formula, space group, system, theory, energy of formation [eV]
CdMg2O8Zn5, "R3m, rhombohedral", "neutral vacant O site (site 8 of 8), 48-atom cell, from the pure elements", MACE-MPA-0 (machine-learned potential), 2.33